crystal  symmetry  method  result
C14H14Br2N6O  P-1  r2SCAN with spin–orbit coupling  r2SCAN gap with the coupling 3.02 eV
Zr6CoZn2  No. 189  r²SCAN  mean Bader basin volume (Zr) 18.6 Å³; mean Bader basin volume (Co) 20.1 Å³; mean Bader basin volume (Zn) 22.4 Å³